First-principles data

At the DFT (r2SCAN) level, TiSi (Cmmm) (+0.5% uniaxial strain along [001]) shows a volume of 14.4 Å³ per atom.
According to DFT (r2SCAN), AgIn4LiSn2Sr2 (Amm2) has a volume of 26.9 Å³ per atom.
According to PET-OMat-S (machine-learned potential), Fe2GaHf2Ir2Tl (P-4m2) has a volume of 15.8 Å³ per atom.
At the DFT (LDA) level, L11 CuPt (R-3m) (+0.8% (10-10) biaxial strain) shows a volume of 13.2 Å³ per atom.